Computed values

Crystal  Symmetry  Functional  Remark  Result  measured
tetragonal Ag₂ClF  #123  SevenNet-l3i5 (machine-learned potential)  -  elastic constant C44 1.52 GPa; Poisson's ratio (Hill average) 0.456; longitudinal speed of sound in a polycrystal 2.954 km/s; transverse speed of sound in a polycrystal 0.837 km/s; elastic Debye temperature 106.3 K  -
CdPd6Au  P4/mmm  SevenNet-0 (machine-learned potential)  -  elastic constant C44 45.51 GPa  -
tetragonal Fe₅Co₂PdNi₂  #123  EAM (force field)  doubtful: it relaxed to a cell whose proportions differ from the given one's by over 8%  elastic constant C44 108.4 GPa; Poisson's ratio (Hill average) 0.348  -
BiTe  P-3m1  PBE+D3(BJ)  -  elastic constant C44 39.25 GPa; Poisson's ratio (Hill average) 0.248  -
tetragonal HfAgGe  #139  PET-OMat-S (machine-learned potential)  -  elastic constant C44 43.37 GPa  -
TaNb2C3  P-6m2  PET-OMat-S (machine-learned potential)  -  elastic constant C44 49.89 GPa  -
rhombohedral Hf₃Si₃N₈  #146  PET-OMAD-S (machine-learned potential)  -  elastic constant C44 82.66 GPa; Poisson's ratio (Hill average) 0.302; longitudinal speed of sound in a polycrystal 5.727 km/s; transverse speed of sound in a polycrystal 3.049 km/s; elastic Debye temperature 448.5 K  -
hexagonal RbGe₂AsBr₂  #187  PET-OMat-S (machine-learned potential)  -  elastic constant C44 15.34 GPa; Poisson's ratio (Hill average) 0.308; longitudinal speed of sound in a polycrystal 3.297 km/s; transverse speed of sound in a polycrystal 1.738 km/s; elastic Debye temperature 187.5 K  -
rhombohedral CdZn₇Te₈  #160  PET-OMAD-S (machine-learned potential)  -  elastic constant C44 18.97 GPa; Poisson's ratio (Hill average) 0.305; longitudinal speed of sound in a polycrystal 3.635 km/s; transverse speed of sound in a polycrystal 1.927 km/s; elastic Debye temperature 209.3 K  -
Hg3Zn5S8  P3m1  Stillinger-Weber (force field)  -  elastic constant C44 22.39 GPa  -
Fe3Co2Ni  P-3m1  MACE-MPA-0 (machine-learned potential)  -  elastic constant C44 68.04 GPa  -
theta-Ga₂Cu  #123  PET-OMat-S (machine-learned potential)  -  elastic constant C44 19.06 GPa  -
Ag4Bi3Sb  P-6m2  MACE-MPA-0 (machine-learned potential)  -  elastic constant C44 22.12 GPa; Poisson's ratio (Hill average) 0.404  -
LiCo3Fe3Ge4  R3m  PET-OMat-S (machine-learned potential)  -  elastic constant C44 52.72 GPa; Poisson's ratio (Hill average) 0.284; longitudinal speed of sound in a polycrystal 5.472 km/s; transverse speed of sound in a polycrystal 3.005 km/s; elastic Debye temperature 428.7 K  -
B1 vanadium monocarbide  -  SCAN  -  elastic constant C44 242.9 GPa; Poisson's ratio (Hill average) 0.207; longitudinal speed of sound in a polycrystal 10.63 km/s; transverse speed of sound in a polycrystal 6.464 km/s; elastic Debye temperature 1026 K  Poisson's ratio = 0.22 (cubic)
rhombohedral Li₂Co₃TaO₈  #166  MACE-MPA-0 (machine-learned potential)  -  elastic constant C44 37.53 GPa  -